First-principles data

r²SCAN+rVV10 gives the etch step (*O)3Si(CH3) + HCl(g) → (*O)3SiCl + CH4(g) (HCl replacing CH3) on hydroxylated α-cristobalite SiO2(101) (4.9 OH/nm², single silanols) (periodic slab with a lateral area of 1.63 nm²) a vacuum-aligned highest occupied level of the product slab, free of gaseous products of -8.05 eV, a position of the slab's lowest empty electronic level after the step and loss of any gaseous product (vacuum level set to zero) of -1.54 eV and an outward surface dipole change per cell from before to after the step, with any gas-phase product removed of -0.19 e Å.